- gaseous Nb(OH)2, name: dihydroxoniobium: r²SCAN-D4//ωB97X-D3(BJ) (remark: not checked against measurements) VIE 7.39 eV, first adiabatic ionization energy 7.34 eV, vertical EA 0.16 eV, adiabatic electron affinity 0.20 eV, vertical detachment energy of the anion 0.18 eV
- complex of one oxygen vacancy and 2 hydrogen atoms near the a-SiO2/a-InGaZnO4 interface, 1.6 Å deep in a-SiO2, measured from interface 1: HISS (remark: one site in one model; a nearby site is lower; a lower state of another sort isn't counted; includes a wider rearrangement of the stack; not checked against measurements) E_bind(2 H) referenced to free atoms, positive for binding, q = +1 for both initial and final states 3.73 eV